First-principles data

Formula & Space group & System & Functional & Result \\
\hline
HgZn$_{2}$S$_{2}$Se(11$\bar{2}$0) surface & P3m1 & 9.9 Å film & HSE06 & calculated band gap 2.28 eV \\
LiCaMgSiN3 & C2/m & O substituting for N (4-fold site), 1 in 12 & TM & net spin moment of the cell 1 μB; largest spin moment on one atom 0.057 μB \\
Fe$_{6}$CoNi & P4/mmm & - & LDA & density of states within about 0.4 eV of the Fermi level 1.126 states/eV per atom; spin polarisation near the Fermi level -22.85 %; largest spin moment on one atom 2.471 μB; magnetocrystalline anisotropy (positive for an easy axis) 0.010 meV/atom; magnetocrystalline anisotropy per volume (positive for an easy axis) 0.157 MJ/m³; orbital moment of the most magnetic element 0.052 μB \\
CaY3 & P-6m2 & (11-20) surface, 7.2 Å film & PET-OMat-S (machine-learned potential) & surface energy 0.78 J/m² \\